Simulation summary

Hf3Zr2S5Se5 (Cm), sheet, 2 layers by TASK -> electron affinity 4.8 eV
CaO₃, (010) film, approx. thickness 9 Å, Se instead of the outermost O by HSE12s -> E_vac − E_VBM 6.6 eV